DFT results

(100)-oriented intermetallic RuCo₆ surface (C2/m, No. 12), 7.8-Å-thick slab | PBEsol | workfunction: 4.5 eV
VSSe (P6₃mc, No. 186), two-dimensional crystal, 2 ML | PBE+D3(BJ) (remark: doubtful) | workfunction: 5.8 eV
(101̄0)-oriented hcp Hf surface (P6₃/mmc, No. 194), 10.9-Å-thick slab | rev-vdW-DF2 | workfunction: 4.1 eV [expt.: Hf (hcp, P63/mmc): work function 3.9 eV (photoemission)]
HfTaC₂ (hafnium tantalum carbide) (R3̄m, No. 166), (112̄0) facet, 9.6-Å-thick slab | r2SCAN | workfunction: 3.6 eV
In, thin film exposing the (110) face, ca. 10 Å thick, outermost indium exchanged for lithium | PBEsol | workfunction: 3.3 eV
TiNiGe₂ (titanium nickel germanide), thin film exposing the (110) face, approximately 10 Å thick, indexed in the unit cell of the ordered structure | PBEsol | workfunction: 4.6 eV
(112̄0)-oriented Ta₂CSe surface (P6̄m2, No. 187), 7.9-Å-thick slab | PBE | workfunction: 4.0 eV
(010)-oriented intermetallic InSn surface (C2/m, No. 12), 8.5-Å-thick slab | PBEsol | workfunction: 4.0 eV
Hf2SSeTe2 (Pm), sheet, 1 layer | rev-vdW-DF2 | workfunction: 4.8 eV
intermetallic ZnPt, thin film exposing the (001) face, ca. 7 Å thick, outermost platinum exchanged for cadmium | PBE | workfunction: 3.8 eV
(110)-oriented intermetallic FeCoNi₂ surface (Pmm2, No. 25), 6.1-Å-thick slab | r2SCAN | workfunction: 5.0 eV
TiNbC2 (P4/mmm), (110) surface, 8.8 Å film | WC | workfunction: 3.9 eV